Computed values

Q: What does r²SCAN give for Pd<sub>8</sub>Sn<sub>2</sub>S (Immm)?
A: The electrons per atom (filled shells, S 3p) is 4.3 and the band centre from the Fermi level (filled shells, S 3p) is -6.07 eV.